Calculated properties

| Formula | System | Functional | Remark | Result |
|---|---|---|---|---|
| amorphous In-Ga-Zn oxide (In:Ga:Zn = 4:2:3) | O atom (bonded to 2 In and 2 Zn; to 2 In and 1 Zn without the defect; 3.08 Å from the defect) at interstitial H (charge -1; as H on metal; nearest metals In at 2.0 Å, In at 2.0 Å, In at 2.3 Å, Zn at 3.0 Å and Zn at 3.0 Å) | LAK on r2SCAN geometries | such values missed their lab check; a learned potential made the glass; usually not the lowest form at this charge; includes a lasting rearrangement of the glass | quadrupole coupling C_Q of ¹⁷O 2.68 MHz |
| a-GaZnO (Ga:Zn = 5:1) | O atom (bonded to 2 Ga; to 3 Ga without the defect; 1.85 Å from the defect) at an O vacancy (charge +2; the missing O was bonded to 4 Ga; nearest metals Ga at 1.9 Å, Ga at 2.1 Å, Ga at 2.2 Å, Ga at 2.4 Å and Ga at 3.6 Å) | HSE06 on r2SCAN geometries | such values missed their lab check; a learned potential made the glass | quadrupole coupling C_Q of ¹⁷O 5.16 MHz |
| amorphous In-Zn oxide (In:Zn = 1:3) | O atom (bonded to 4 Zn; 3.61 Å from the defect) at interstitial H (charge -1; as H on metal; nearest metals Zn at 1.7 Å, Zn at 1.7 Å, Zn at 2.5 Å, Zn at 2.7 Å and Zn at 2.8 Å) | LAK on r2SCAN geometries | such values missed their lab check; a learned potential made the glass; usually not the lowest form at this charge | quadrupole coupling C_Q of ¹⁷O 2.74 MHz |
| amorphous form of InGaZnO4 | O atom (of a hydroxyl; neighbours Ga at 1.96 Å (which has 4 O), Zn at 2.03 Å (4 O), Zn at 2.32 Å (4 O); H at 0.974 Å; 0.97 Å from the defect) at an O vacancy holding two H (charge +2; as one H on metal and a hydroxyl; the missing O was bonded to 1 Ga and 3 Zn; nearest metals Zn at 1.8 Å, Zn at 1.9 Å, Zn at 2.7 Å, Ga at 3.1 Å and In at 3.4 Å) | DFT (r2SCAN) | such values missed their lab check; a learned potential made the glass; the sign means little, as η is near 1 | quadrupole coupling C_Q of ¹⁷O -5.33 MHz; field-gradient asymmetry η 0.92 |
| amorphous In-Ga-Zn oxide (In:Ga:Zn = 2:2:1) | O atom (bonded to 2 In and 1 Ga; 2.97 Å from the defect) (the lower in coupling of 2 such) at interstitial H (charge -1; as H on metal; nearest metals In at 1.9 Å, In at 2.0 Å, In at 2.8 Å, In at 3.1 Å and In at 3.4 Å) | DFT (r2SCAN) | such values missed their lab check; a learned potential made the glass; usually not the lowest form at this charge | quadrupole coupling C_Q of ¹⁷O 3.98 MHz; field-gradient asymmetry η 0.43 |
| a-InGaO (In:Ga = 1:1) | O atom (bonded to 1 In and 2 Ga; 2.89 Å from the defect) at interstitial H (charge +1; as a hydroxyl; nearest metals In at 2.7 Å, Ga at 2.7 Å, In at 2.7 Å, Ga at 2.8 Å and In at 2.9 Å) | LAK on r2SCAN geometries | such values missed their lab check; a learned potential made the glass; includes a lasting rearrangement of the glass | quadrupole coupling C_Q of ¹⁷O 2.90 MHz |
| amorphous indium gallium zinc oxide with an atomic ratio of In:Ga:Zn = 1:3:2 | O atom (bonded to 2 Ga and 1 Zn; 2.61 Å from the defect) at an O vacancy (charge 0; the missing O was bonded to 2 In and 1 Ga; nearest metals Ga at 1.6 Å, In at 1.7 Å, In at 2.2 Å, Zn at 2.7 Å and Ga at 2.7 Å) | HSE06 on r2SCAN geometries | such values missed their lab check; a learned potential made the glass | quadrupole coupling C_Q of ¹⁷O 4.58 MHz |
| a-InZnO (In:Zn = 1:2) | O atom (bonded to 3 In and 1 Zn at 2.09 to 2.30 Å), defect-free quenched configuration #2 | HSE06 on r2SCAN geometries | such values missed their lab check; a learned potential made the glass | quadrupole coupling C_Q of ¹⁷O -2.15 MHz |